1. Sr$_2$InNbO$_6$ [P2$_1$/c, #14], $\mathrm{Mg_{In}}$: HSE06 (+2/+1) double donor level above the valence band 0.70 eV, (+2/+1) double donor level below the conduction band 4.57 eV, (+1/−1) transition level above the valence band 0.98 eV, (+1/−1) transition level below the conduction band 4.29 eV
2. InSb(P$_2$O$_7$)$_2$ [Pna2$_1$, #33], $\mathrm{V_{In}}^{0}$, In-rich growth conditions: r2SCAN formation energy 12.35 eV
3. GeVO$_2$ [C2/m, #12]: r2SCAN+U cell volume per atom 12.1 Å^3/atom
4. ordered Ga$_{0.25}$Al$_{0.75}$N [Pmn2$_1$, #31], $\mathrm{Ho_{Ga}}$, in the growth regime where the defect forms most readily: r2SCAN with HSE06 band edges formation energy in the +1 charge state with the Fermi level at the valence band maximum 1.43 eV, formation energy in the 0 charge state with the Fermi level at the valence band maximum 1.75 eV, formation energy in the -1 charge state with the Fermi level at the valence band maximum 7.52 eV
5. (110) ErZn$_{12}$ surface [I4/mmm, #139], a half layer of Zn termination above 2 Zn and 2 Zn: r2SCAN γ$_{surf}$ 1.31 J m⁻²
6. Ni$_x$Mg$_{1-x}$O (x = 0.375) [Fm$\bar{3}$m, #225], random solid solution: r2SCAN+U E$_{form}$ -2.37 eV atom⁻¹
7. rhombohedral antimony triiodide, $\mathrm{Li_{i}}$: r2SCAN+rVV10 with HSE06 band edges (remark: further charges may be stable) emission FWHM at 300 K for hole capture in charge state 0 0.45 eV
8. Zn3Ta2O8 [C2/c], (001) surface, ending in half a plane of Zn over O, O, Ta, 2 O, Zn, 2 O, Ta, O, O, 2 Zn and O: r2SCAN occupied surface-state level above the bulk VBM 0.17 eV, average surface stress (f$_{xx}$ + f$_{yy}$)/2 (positive in tension) 0.7 N/m
9. (0001) Ca$_3$Cu$_2$Al$_7$ surface [R$\bar{3}$m, #166], a half layer of Al termination above Ca: r2SCAN work function Φ 2.91 eV
10. rhombohedral LaAlO3 [R-3c], F on O's site next to N on O's site: PBE0 binding energy E$_b$ (energy cost of separating the pair) for ($\mathrm{F_{O}}$–$\mathrm{N_{O}}$)$^{+5}$ from $\mathrm{F_{O}}^{+1}$ + $\mathrm{N_{O}}^{+4}$ -0.22 eV, binding energy E$_b$ (energy cost of separating the pair) for ($\mathrm{F_{O}}$–$\mathrm{N_{O}}$)$^{+4}$ from $\mathrm{F_{O}}^{+1}$ + $\mathrm{N_{O}}^{+3}$ -0.40 eV, binding energy E$_b$ (energy cost of separating the pair) for ($\mathrm{F_{O}}$–$\mathrm{N_{O}}$)$^{+1}$ from $\mathrm{F_{O}}^{+1}$ + $\mathrm{N_{O}}^{0}$ 0.13 eV, binding energy E$_b$ (energy cost of separating the pair) for ($\mathrm{F_{O}}$–$\mathrm{N_{O}}$)$^{0}$ from $\mathrm{F_{O}}^{+1}$ + $\mathrm{N_{O}}^{-1}$ 0.20 eV
11. (001) spinel Cu$_2$GeO$_4$ surface [I4$_1$/amd, #141], a half layer of Cu termination above 2 O, from the bulk band edges: r2SCAN conduction band minimum below the vacuum level 6.96 eV
12. (001) ScAsS surface [Pnma, #62], Sc termination above S, from the bulk band edges: r2SCAN conduction band minimum below the vacuum level 5.74 eV
13. (100) HfZr$_2$Si$_2$ surface [P4/mbm, #127], a half layer of Hf termination above Si: r2SCAN γ$_{surf}$ 2.21 J m⁻²
14. scheelite-type ScVO4 [I41/a], N on O's site: r2SCAN with HSE06 band edges (remark: further charges may be stable) (+3/+1) transition level above the valence band 1.72 eV, (+3/+1) transition level below the conduction band 2.26 eV, (+1/−1) transition level above the valence band 1.90 eV, (+1/−1) transition level below the conduction band 2.08 eV
15. (100) cubic bismuth stannate surface, a half layer of Bi$_2$Sn$_2$ termination above O: r2SCAN Δz of surface Bi (positive away from the slab center) -0.31 angstrom, Δz of surface Sn (positive away from the slab center) -0.88 angstrom
16. beta-gallium oxide, $\mathrm{Li_{i}}$: HSE06 (remark: shallow levels aren't counted) charge state with the lowest formation energy at every E$_F$ in the gap 1 e
17. LaTa$_3$O$_9$ [Pnma, #62], $\mathrm{Cl_{O}}$, Wyck. 4c, x/a = 0.44, y/b = 0.25, z/c = 0.52: r2SCAN with HSE06 band edges (+1/−1) transition level above the valence band 3.80 eV, (+1/−1) transition level below the conduction band 0.50 eV
18. Ag$_2$CdSiTe$_2$Se$_2$ [C2, #5], $\mathrm{V_{Se}}$: r2SCAN+rVV10 with HSE06 band edges number of unpaired electrons in the 0 charge state 0.00, number of unpaired electrons in the -1 charge state 1
19. (001) tetragonal Heusler Rh$_2$CoSb surface, a half layer of CoSb termination above 2 Rh: r2SCAN local magnetic moment of the topmost Co atoms 2.16 μ_B
20. Ni$_2$Sc$_2$O$_7$ [Fd$\bar{3}$m, #227], $\mathrm{V_{O}}$, crystallographic site 48f, atomic coordinates (0.34, 0.12, 0.12): r2SCAN with HSE06 band edges ZPL of the conduction-band-to-defect transition (initial charge state +2) 1.04 eV, relaxation energy for electron capture in charge state +2 0.17 eV, average phonon energy for electron capture in charge state +2 57 meV, lower bound on the electron–phonon coupling strength (Huang–Rhys S) for electron capture at defect charge +2 3.0, classical activation energy for non-radiative electron capture by a centre of charge +2 1.09 eV, free-to-bound emission peak (radiative electron capture, initial q = +2) 0.87 eV
21. BaSnSi3O9 [P-6c2]: r2SCAN with HSE06 band edges (remark: only lower bounds) p-type pinning energy E$_{pin}$(p) − E$_{VBM}$ 1.06 eV, n-type doping limit below the CBM 0.60 eV
22. monoclinic scandium oxide, $\mathrm{Zn_{Sc}}$, Wyckoff 4i, at 0.47 0 0.18 in direct coordinates: r2SCAN with HSE06 band edges (remark: further charges may be stable) (0/−1) acceptor level above the valence band 1.01 eV, (0/−1) acceptor level below the conduction band 4.22 eV
23. (201) β-lanthanum disulfide surface, S termination above S and 2 S, from the bulk band edges: HSE06 IP 5.16 eV
24. Cu2CdGeTe4 [I-42m], Cd vacancy, in the growth that favours it most: r2SCAN+rVV10 with HSE06 band edges (remark: further charges may be stable) energy of defect formation with the Fermi level at the gap centre 0.69 eV
25. (010) Ba$_8$Pt$_5$ surface [Amm2, #38], Ba termination above Ba and Pt: r2SCAN work function Φ 2.28 eV
26. (100) TbV$_4$Fe$_8$ surface [I4/mmm, #139], a half layer of V termination above TbV$_2$Fe$_2$: r2SCAN work function Φ 4.02 eV
27. TlEuS$_2$ [R$\bar{3}$m, #166], dilute Sc dopant: r2SCAN+rVV10 (remark: it replaces Eu; with a chemical potential of -5.21 eV for the replaced atom) solution energy E$_{sol}$ (elemental solute reference) -5.71 eV
28. ordered Bi$_2$Se$_{1.5}$S$_{1.5}$ [Pmc2$_1$, #26], $\mathrm{S_{Bi}}$, crystallographic site 2b, atomic coordinates (0.5, 0.21, 0.65): r2SCAN+rVV10 with HSE06 band edges (remark: further charges may be stable) ZPL energy for hole capture by the -1 charge state 0.93 eV, lattice relaxation energy for hole capture by the -1 charge state 0.31 eV, average phonon energy for hole capture in charge state -1 14 meV, S (Huang–Rhys, lower bound) for h⁺ capture at q = -1 21.9, classical barrier ΔE$_b$ for non-radiative hole capture in the -1 charge state 0.31 eV, luminescence peak if a centre of charge -1 captures a hole radiatively 0.62 eV
29. AgZn$_2$GaO$_4$ [I$\bar{4}$2m, #121], $\mathrm{Al_{Zn}}$: HSE06 (remark: further charges may be stable) (+1/0) donor level above the valence band 1.62 eV, (+1/0) donor level below the conduction band 0.03 eV
30. chalcopyrite BeGeN$_2$, $\mathrm{Li_{Be}}$, in equilibrium with the competing phases the host would decompose into: r2SCAN with HSE06 band edges (remark: further charges may be stable) formation energy in the 0 charge state with the Fermi level at the valence band maximum 2.70 eV, formation energy in the -1 charge state with the Fermi level at the valence band maximum 3.51 eV
31. Ta$_4$Co$_5$As$_5$ [I$\bar{4}$, #82], $\mathrm{V_{As}}$, Wyck. 2c, x/a = 0, y/b = 0.5, z/c = 0.25: r2SCAN with HSE06 band edges (remark: further charges may be stable) ZPL energy for hole capture by the 0 charge state 1.18 eV, lattice relaxation energy for hole capture by the 0 charge state 0.08 eV, luminescence peak if a centre of charge 0 captures a hole radiatively 1.11 eV, emission FWHM at 300 K for hole capture in charge state 0 0.15 eV
32. Mn$_6$Ge$_2$B [P$\bar{6}$2m, #189], dilute Se dopant: r2SCAN (remark: it replaces Ge) solution energy at the solubility limit 1.35 eV, solute relaxation volume 0.5 Å³ per solute atom